{"formula": "MgB2O4", "sg": "#87", "xc": "DFT-r2SCAN", "volume [Å³ per atom]": 9.4}
{"formula": "Zn4CsN2As", "sg": "#123", "xc": "DFT-r2SCAN", "volume [Å³ per atom]": 17.5}